DFT results

Formula, Space group, Case, Theory, Remark, Formation energy [eV]
HgZn3S2Se2, P3m1, "neutral S vacancy (site 2 of 4), 48-atom cell, from the pure elements", DFT (PBEsol), -, 1.39
Cd2Zn3S2Se3, #8, "S_Se^× defect (next to 4 Zn), 30-atom simulation cell, with respect to the elemental phases", MACE-MPA-0 (machine-learned potential), -, -0.05
TaVMoC2, #160, "neutral vanadium antisite on the molybdenum site, 35-atom simulation cell, with respect to the elemental phases", DFT (PBEsol), -, -0.61
In2Al3N5, #119, "V_N^× defect (site 3 of 3), 50-atom simulation cell, with respect to the elemental phases", HSE06 hybrid DFT, doubtful: it includes the strain energy of another functional's geometry, 3.36